First-principles data

Compound; Space group; Case; Functional; Remark; Result
H(ads) on Ru(0001) predosed with I to 5.9 atoms per nm²; -; periodic surface cell of 1.02 square nanometres; optB88-vdW//rev-vdW-DF2; the same calculation in rev-vdW-DF2 missed its lab check on clean surfaces; "H2(g)-referenced formation energy -0.31 eV; ΔE_ads relative to the clean surface (positive = weaker adsorption) 0.25 eV"
gas-phase reaction Hf(CH3)2Cp2 + Si(OH)(NH2)3 → Hf(OSi(NH2)3)(CH3)Cp2 + CH4; -; "second reactant: a molecular model of a silanol on nitride; surface modeled: silicon nitride"; ωB97X-D3(BJ); -; "298 K reaction entropy at 1 bar -54.2 J/(mol K); ΔZPE of reaction 1.8 kJ/mol"
gas-phase reaction CF2CO → CF2 + CO; -; -; optB88-vdW//PBE0-D3(BJ); not checked against measurements; enthalpy change for the reaction at 298 K 47.9 kJ/mol
polar orthorhombic Hf0.5Zr0.5O2 (space group Pca2₁); -; (001)-oriented film at -2% biaxial strain, single Hf16Zr16O64 special quasirandom structure; r²SCAN+rVV10; -; "volume per cation 32.60 Å^3; mean polar displacement of the anions from their fluorite sites 0.303 Å; σin-plane, mean (+ tensile, − compressive) -10.3 GPa"
free-standing (110) slab of tetragonal (P42/nmc) HfO2 with 5 cation layers; -; symmetry-restricted bare slab, Miller indices for a 3.6 × 3.6 × 5.2 Å cell; PBEsol on r²SCAN+rVV10 geometries; not checked against measurements; ΔE_bulk of the parent phase relative to the m-phase (P21/c) 134.8 meV per cation
Y,Ta:HfO2, orthorhombic Pbcn, 6.25% Y + 6.25% Ta on cation sites; -; cell and ions relaxed to zero stress, single Hf28Y2Ta2O64 SQS cell; r²SCAN+rVV10; not checked against measurements; total energy relative to the ferroelectric orthorhombic phase (Pca21) 60.9 meV per formula unit
titanium replacing one silicon atom in the topmost atomic plane of the cobalt/silicon-terminated (100) surface of CoSi; -; -; r²SCAN+rVV10 on rescaled rev-vdW-DF2 geometries; "the same calculation in rev-vdW-DF2 missed its lab check on pure metals; the slab may have a lower magnetic state; the clean slab may be magnetic"; formation energy of substitutional Ti on the Si site (referenced to the elemental solids) 0.20 eV
O-vacancy defect near the interface of an amorphous Al2O3 film on amorphous In3GaZn2O8; -; 2.4 Å into the amorphous In3GaZn2O8 from interface 2, total charge +1, reaction: H in the O vacancy → the vacancy + H on a nearby anion; DFT-HSE06; "one path at one site in one model; may include a change elsewhere in the stack; not checked against measurements"; "Ea (forward) 0.97 eV; reverse reaction barrier 1.15 eV; ΔE_rxn -0.18 eV"
gaseous Mo(NtBu)Cl2; -; name: (tert-butylimido)dichloromolybdenum; ωB97M-V//ωB97X-D3(BJ); -; energy of the optimised cation relative to the vertically ionised molecule -0.34 eV
otherwise H-covered 4H-SiC(0001); -; reaction SiH2(g) + CH3* → CH2(SiH3)* (insertion in a surface bond) at a surface Si atom, a neighbouring Si bears H, 0.98 nm² cell; HSE06-D3(BJ)//r²SCAN+rVV10; not checked against measurements; "barrier height referenced to the adsorbed state 0.86 eV; activation energy of the reverse reaction 2.98 eV"
InGaZnO4 (amorphous, quench rate = 270 K/ps); -; "O atom (bonded to 2 In and 2 Zn; 3.14 Å from the defect) at an O vacancy holding two H (charge +2; as one H on metal and a hydroxyl; the missing O was bonded to 3 Zn; nearest metals Zn at 1.8 Å, Zn at 2.2 Å, Zn at 2.5 Å, Zn at 3.2 Å and In at 3.7 Å)"; HSE06 on r²SCAN geometries; "such values missed their lab check; a learned potential made the glass"; C_Q(¹⁷O) -2.29 MHz
amorphous oxide of In and Zn in the atomic ratio 1:1; -; "O atom (bonded to 1 In and 3 Zn; 3.87 Å from the defect) at interstitial H (charge -1; as a hydroxyl; nearest metals In at 2.6 Å, In at 2.6 Å, Zn at 2.7 Å, In at 2.7 Å and Zn at 2.7 Å)"; HSE06 on r²SCAN geometries; "such values missed their lab check; a learned potential made the glass; the structure isn't a minimum in HSE06; it may ionize in a larger cell; metals trap two of the electrons, and in HSE06 such forms are almost never as stable as charge +1; includes a lasting rearrangement of the glass"; C_Q(¹⁷O) -2.26 MHz
gas-phase ion-pair formation e⁻ + Cu(acac)(PH3) → Cu(acac)⁻ + PH3⁺ + e⁻; -; acac: acetylacetonato; B2GP-PLYP-D3(BJ)//ωB97X-D3(BJ); not checked against measurements; thermochemical threshold at 0 K 10.92 eV
lanthanum-doped wurtzite AlN (8.33% of cation sites); -; (0001) film, equibiaxial strain -1%, one SQS realization (Al44La4N48), lowest unconstrained path found for polarization switching in 48 f.u.; DFT (LDA); not checked against measurements; switching barrier Eb 60.0 meV per formula unit
Rh; Fm-3m; Cu on Rh's site at the 1/2⟨110⟩ 60° dislocation, Burgers vector 1/2⟨110⟩, line along ⟨110⟩, glide plane (111), one defect per 8.0 Å of line; DFT-PBEsol; -; "dNN(Cu) at the dislocation core 2.51 Å; net charge of Cu at the dislocation core from Löwdin population analysis 0.55 e; core-centre distance of the minimum-energy site 3.0 Å; excess Voronoi volume of the lowest-energy site, evaluated in the undecorated dislocation core -2.5 %"
the bcc W(110) / 4 atomic planes of hcp Ti(0001) / fcc Cu(111) junction; -; listed from the bottom up, matched at 10:9:12 surface cells, strained by up to 2.2%, each crystal's close-packed rows turned from the last one's by 0° then 29°; LAK + Landauer transport; "the same calculation in r2SCAN missed its lab check on sharp joins of pure metals; an idealized interface"; "RA 7.07 fΩ m²; R̄ (incident from bottom W) 83.5 %; average electron reflection coefficient, incident from the top Cu 89.0 %; Landauer conductance divided by cross-sectional area 0.1220 ×10¹⁵ S/m²"
cubic Ta; Im-3m, #229; under (110)[1-10] shear, all other stress components relaxed; DFT-r2SCAN; -; "interatomic distance of the Ta-Ta neighbours stretched most by the load at 0% strain in shear 3.303 Å; interatomic distance of the Ta-Ta neighbours stretched most by the load at 1.4% strain in shear 3.326 Å; interatomic distance of the Ta-Ta neighbours stretched most by the load at 3.5% strain in shear 3.362 Å; interatomic distance of the Ta-Ta neighbours stretched most by the load at 7% strain in shear 3.421 Å; interatomic distance of the Ta-Ta neighbours stretched most by the load at 8.8% strain in shear 3.450 Å; interatomic distance of the Ta-Ta neighbours stretched most by the load at 9.6% strain in shear 3.464 Å"
PbTiO3 perovskite; -; fully optimized at 0 GPa, space group P4mm, pseudocubic axes chosen so that a ≤ b ≤ c; DFT (LDA); "the same calculation in r2SCAN+rVV10 missed its lab check; functionals give different forms of the perovskite cell; the cell is polar, so this may be a frozen ferroelectric's response"; "soft-mode frequency ωs in the a direction 79 cm^-1; frequency of the soft mode polarized along b 79 cm^-1; soft-mode frequency along the c axis 142 cm^-1; a-axis soft-mode contribution normalized to the a-axis ionic dielectric constant 0.73; soft-mode fraction of the ionic dielectric constant along b 0.73; relative contribution of the soft mode to the lattice dielectric constant along c 0.60"
Ce-doped polar orthorhombic ZrO2 (Pca2₁) with Ce on 6.25% of cation sites; -; (001)-oriented film at 0% biaxial strain, single Zr30Ce2O64 special quasirandom structure; DFT (LDA); not checked against measurements; "a 5.229 Å; lattice constant b 5.043 Å; cell length c 5.059 Å"
Be–Ta pair (neutral atoms, isolated); -; lowest state found, E(AB) − E(A) − E(B); scalar-relativistic PBE0; not checked against measurements; "pair interaction energy at an interatomic distance of 0.15 Å 8661.3 eV; pair interaction energy at an interatomic distance of 0.2 Å 4775.2 eV; pair interaction energy at an interatomic distance of 0.25 Å 2892.9 eV; pair interaction energy at an interatomic distance of 0.3 Å 1884.3 eV; pair interaction energy at an interatomic distance of 0.35 Å 1284.1 eV; pair interaction energy at an interatomic distance of 0.4 Å 898.0 eV"
(22-43) twin–matrix interface in MoP (structure type WC); -; -; r²SCAN + Landauer transport; this method missed its lab check on pure metals' clean boundaries; "RA 2.23 fΩ m²; electron reflection coefficient R (mean) 60.1 %; Landauer conductance divided by cross-sectional area 0.2693 ×10¹⁵ S/m²"
ZrO2; Pca21; Au on Zr's site; G0W0 from r²SCAN + r²SCAN relaxation energies; "spin-orbit coupling matters here, and is left out; less sure for a partly filled d or f shell; the host's gap may be too narrow; not converged with the cell's size; not checked against measurements"; "ε(2-/1-) − Ev 2.87 eV; ε(3-/2-) − Ev 3.22 eV"
CHCHCH on N/Ti-terminated TiN(100); -; -; RPBE//rev-vdW-DF2; the same calculation in rev-vdW-DF2 missed its lab check; formation energy with CH4(g) and H2(g) as reference states 5.47 eV
Mo(N(CH3)2)4 adsorbed on Mo(110) precovered with 14.3 Si per nm²; -; periodic surface cell of 1.75 square nanometres; optB88-vdW//rev-vdW-DF2; "the same calculation in rev-vdW-DF2 missed its lab check on clean surfaces; includes a transfer of charge that depends on the cell, and is probably overstated; an adsorbed state may be short-lived; it binds differently on the clean surface"; ΔE_ads relative to the clean surface (positive = weaker adsorption) 2.48 eV
single F-for-O substitution in an amorphous oxide with cation composition In:Ga:Zn = 1:1:2; -; O site originally coordinated by two Ga at 1.80 and 1.88 Å and one Zn at 1.96 Å; DFT-HSE06; "a learned potential made the glass; not checked against measurements; one site in one model"; Ec − ε(1-/1+) -0.45 eV
bare β-Ga2O3(010); -; "O atom (in ClMoO2; bonded to Mo, and to Ga of the surface) of the adsorbed product of the step MoO2Cl2 → MoO2Cl* + Cl*, coverage 0.73 per nm²"; r²SCAN+rVV10; "the surface is metastable, as it has a lower form; the product may have lower forms"; "interatomic distance between bonded O and Mo atoms 1.78 Å; adsorbate–substrate bond distance d(O–Ga) 1.89 Å; height above the topmost non-hydrogen atom of the adsorbate-free surface 1.4 Å"
the gas-phase dissociative ionization e⁻ + WI3 → WI2 + I⁺ + 2 e⁻; -; -; r²SCAN-D4//ωB97X-D3(BJ); "not checked against measurements; includes a large, rough spin-orbit shift"; thermochemical threshold at 0 K 13.50 eV
H-terminated Si(100)-(2×1), one H per surface dimer atom; -; reaction Si-H* + Hf(MeCp)2Me(OMe) → Si-Hf(MeCp)2(OMe)* + CH4 (Hf(MeCp)2Me(OMe) = methoxo(methyl)bis(methylcyclopentadienyl)hafnium), 1.18 nm² supercell, gas pressure 10 Pa; transition-state theory on ωB97M-V//r²SCAN+rVV10; "r2SCAN+rVV10 missed its lab check on sticking probabilities; with estimated vibrations"; "log10 of the net rate per site in s⁻¹ at 150 °C, ignoring competing reactions -12.1; log10 of the net rate per site in s⁻¹ at 250 °C, ignoring competing reactions -10.1; log10 of the net rate per site in s⁻¹ at 350 °C, ignoring competing reactions -8.8; log10 of the net rate per site in s⁻¹ at 450 °C, ignoring competing reactions -7.7"
fluorinated rutile SnO2(110) slab with 9.3 surface F per nm²; -; reaction Sn(acac)4* → Sn vacancy + Sn(acac)4(g) at a top Sn atom (originally bonded to 5 O and 1 F), in-plane supercell area: 1.29 nm2; RPBE//r²SCAN+rVV10; "not checked against measurements; a state may be metastable; crowded by its periodic images; sensitive to the slab's thickness"; energy cost of releasing the etch product from the surface into the gas phase 0.71 eV
amorphous Si3N4, surface groups: 4.3 NH2/nm² + 4.3 NH/nm²; -; reaction N-H* + SiH3Cl → N-SiH2Cl* + H2, 1.16 nm² periodic slab model; ωB97M-V//r²SCAN+rVV10; "r2SCAN+rVV10 missed its lab check on barriers; its edge-sharing tetrahedra may be unusually reactive; one patch of a glass that a learned potential made; other bonds change too; the slab has a lower form"; "surface reaction barrier starting from the adsorbed state 1.73 eV; ΔE‡ relative to the separated reactants 0.84 eV"
wurtzite GaN; P63mc; F on N's site, charge +2, no free-carrier scattering, 1e20 defects/cm³, averaged over directions; HSE06 (partly with r²SCAN force constants) + T-matrix and Boltzmann transport; "the same calculation in r2SCAN missed its lab check on dopants that give free carriers; the defect's scattering is probably a little low"; "lattice contribution to thermal conductivity at 300 K including boundary scattering with Lb = 20 nm 15.7 W/m-K; lattice contribution to thermal conductivity at 300 K including boundary scattering with Lb = 100 nm 31.7 W/m-K; lattice contribution to thermal conductivity at 300 K including boundary scattering with Lb = 1000 nm 59.6 W/m-K"
(105)[010] symmetric tilt GB in C11b-structure WSi2; -; -; LAK + Landauer transport; "the same calculation in r2SCAN missed its lab check on pure metals' clean boundaries; sensitive to the cell, as the crystal has few channels"; "RA 8.31 fΩ m²; electron reflection coefficient R (mean) 54.6 %; Landauer conductance divided by cross-sectional area 0.06570 ×10¹⁵ S/m²"